| Crystal | Symmetry | Theory | Remark | Result |
|---|---|---|---|---|
| V3WN4 | P3m1 | GGA-PBEsol | - | density of states within about 0.2 eV of the Fermi level 0.614 states/eV per atom; shear modulus (Hill average) 61.49 GPa; Young's modulus (Hill average) 171.4 GPa; elastic constant C11 339.4 GPa; elastic constant C12 183.9 GPa; elastic constant C13 228.8 GPa |
| RuLaSrBaO6 | R3 | GGA-PBEsol | not the ground state; doubtful: the gap is so narrow that the bands may be inverted | hole mass (harmonic mean over directions) 2.966 m_e |